Computed values

Formula	Symmetry	Case	Theory	Remark	Result
theta-Al2O3	-	Ga-vacancy pair (Ga_Al–Va_O), charge +1, spin 1/2, on the Al site with 4 O at a mean 1.77 Å and the O site with 3 Al at a mean 1.83 Å, about Cs symmetry	DD-PBE0 on HSE06 geometries	this charge is never the stable one	integrated spin density summed over all Al sites 0.17 electrons; integrated spin density summed over all Ga sites 0.49 electrons; integrated spin density summed over all O sites 0.34 electrons
sphalerite-type AlN with Ca and Sn occupying 4.17% and 4.17% of the cation sublattice, respectively	-	stress-free, one quasi-random Al44Ca2Sn2N48 cell	r2SCAN	not checked against measurements	unit-cell edge length a 4.429 Å
anatase (TiO2)	-	Cr substituting for Ti, net spin 2 μB at charge +2 and 1 μB at charge +1	DD-r2SCAN	the same atoms are lower as another defect; the spin is unsure; from an extrapolated curve; such values missed their lab check	Franck–Condon shift dFC in charge state +2, from the geometry of charge state +1 1.18 eV; Huang–Rhys factor for lattice relaxation after the charge-state change +1 → +2, evaluated in charge state +2 26
Ta2AlC	P63/mmc	Ir diffusion via vacancies, on Al's site, paired with a vacancy of Al	PBEsol on r2SCAN geometries	not checked against measurements	binding energy of the solute–vacancy pair (positive values mean binding) -0.03 eV
Ga-Zn-O in the amorphous phase (Ga:Zn at. ratio 5:1)	-	Ga atom (bonded to 6 O at 1.92 to 2.01 Å), defect-free, quenched sample 4	LAK on r2SCAN geometries	such values missed their lab check; a learned potential made the glass	⁷¹Ga NMR quadrupolar coupling parameter C_Q 2.7 MHz
adsorbed AlI3 on iPr-amd-precovered (1.2 nm⁻²) Al/Ni-terminated NiAl(110)	-	1.64 nm² cell, iPr-amd: N,N'-diisopropylacetamidinate	RPBE//rev-vdW-DF2	the same calculation in rev-vdW-DF2 missed its lab check on clean surfaces; a bond is so stretched that an adsorbate may be little more than its pieces; an adsorbed state may be short-lived; it may split as it lands	adsorbate binding energy (negative = attractive) 0.53 eV
a-Al2O3/a-SiO2 stack	-	Si atom (bonded to 4 O at 1.59 to 1.83 Å; 2.3 Å from the defect's centre; 2.2 Å into the amorphous SiO2 from the interface) at an O vacancy (charge +2; 3.1 Å into the amorphous SiO2 from the interface) in a stack	PBEsol ΔSCF on HSE06 geometries	atoms' shifts narrowly missed their lab check; one small model of the interface; atoms move off their sites; the frozen core made Si's shifts 12% too large in test molecules; not converged with the cell's size	Si 2p BE shift vs. the same atom without the defect 1.71 eV; initial-state Si 2p binding energy shift relative to the same atom in the defect-free structure 1.75 eV
near-interface Si vacancy in SiO2/Si0.75Ge0.25(001) with the Si0.75Ge0.25 strained to match Si	-	0.9 Å into the Si0.75Ge0.25 from interface 1, at a site bonded to 2 O + 2 Si	TASK	one site in one model; the defect moves or rebonds away from this site; includes a wider rearrangement of the stack; not converged with the cell's size; the same calculation in HSE06 missed its lab check	ε(0/-1) − E_VBM, Si0.75Ge0.25 0.49 eV
amorphous In-Ga oxide (In:Ga = 3:1)	-	O atom (neighbours In at 2.05 Å (which has 5 O), In at 2.11 Å (6 O), In at 2.12 Å (5 O)), defect-free, quenched sample 8, 1 eV broadening, energy scale calibrated to ZnO's measured peak	r2SCAN with half a core hole	such values missed their lab check; a learned potential made the glass	O K-edge onset energy (σ = 0.25 Mb) 531.25 eV; O K-edge XAS intensity-weighted average energy (IWAE, 528–548 eV) 538.44 eV; 1st peak energy in O K-XANES (of 5 peaks) 533.1 eV; energy of the 2nd of 5 maxima in the oxygen K-edge X-ray absorption spectrum 535.7 eV; O K-edge XAS peak energy E_peak (3rd of 5) 539.0 eV; X-ray absorption peak energy Ep (O K edge, 4th of 5 peaks) 541.1 eV
H-terminated AlN(0001) apart from the reaction site	-	reaction SiH3* + H* → SiH4(g) (recombinative desorption) at two neighbouring top atoms (Al-SiH3 and Al-H), H on three top atoms in four, 1.00 nm² cell	ωB97M-V//r2SCAN+rVV10	not checked against measurements	reaction energy with products at infinite separation 3.38 eV
Si	Fd-3m	As on Si's site at the 90° Shockley partial, Burgers vector 1/6⟨112⟩, line along ⟨110⟩, glide plane (111), core structure: glide set, with the single-period reconstruction, one defect per 15.4 Å of line	r2SCAN	this method missed its lab check	dislocation binding energy for a Fermi level 0.08 eV above the valence band maximum, positive if attractive 0.15 eV; dislocation binding energy for a Fermi level 0.59 eV above the valence band maximum, positive if attractive 0.39 eV
monoclinic HfO2	P21/c	La-Cu pair (La_Hf–Cu_i), charge +1, spin 1/2, about C1 symmetry, nucleus: Hf with 7 O at 2.06 to 2.21 Å and 1 Cu at 2.56 Å, 2.56 Å from the atom with the most spin	DD-PBE0 on HSE06 geometries	hardly checked against measurements for such a metal; the isotropic part lacks core polarization	¹⁷⁷Hf Fermi contact hyperfine interaction -5.41 MHz; ¹⁷⁷Hf dipolar HFC A_dip (A∥ = A_iso + 2A_dip) -0.30 MHz
gaseous Nb(C2H5)CpI(CO)3	-	-	ωB97X-D3(BJ)	-	net dipole moment 5.41 D
N_O point defect close to the interface of amorphous Al2O3 on amorphous InGa3Zn2O8	-	0.2 Å into the amorphous InGa3Zn2O8 from interface 1, at a site bonded to 1 Al + 1 Ga + 1 Zn, Fermi level at the VBM of amorphous InGa3Zn2O8, against N2 molecules and O2 molecules	HISS	one site in one model; not converged with the cell's size; not checked against measurements	defect formation energy in charge state +1 2.11 eV
C	Fd-3m	O on C's site next to S on C's site, charge +1, Cs symmetry	PBEsol at r2SCAN's lattice	-	mean O–C distance (defect O to 2 C neighbours) 1.396 Å; mean S–C distance (defect S to 3 C neighbours) 1.699 Å
otherwise clean GaAs(111)A-2×2	-	reaction PH3(g) + Cl* → PH2* + HCl(g) (exchange with a surface group; the molecule's H atom bonds to the surface group's Cl atom, and the rest of the molecule stays on the surface) at a surface Ga atom, a neighbouring As bears H, 1.66 nm² cell	rev-vdW-DF2//r2SCAN+rVV10	not checked against measurements; the saddle may be that of another motion	transition-state energy relative to the adsorbed state 1.49 eV; ΔE‡ measured from the infinitely separated reactants 0.90 eV; reverse barrier height with respect to the products in their adsorbed state 0.12 eV; overall barrier height, largest energy difference between any state and a later, higher one, counting desorption 1.71 eV